Computed values

| Formula | Symmetry | Case | Functional | ΔV_rel (ground state) [Å3] | Relaxation volume at the saddle point [Å3] |
|---|---|---|---|---|---|
| Al3Sc | Pm-3m | Al migration by the vacancy mechanism, self-diffusion | DFT-r2SCAN | -0.7 | 2.7 |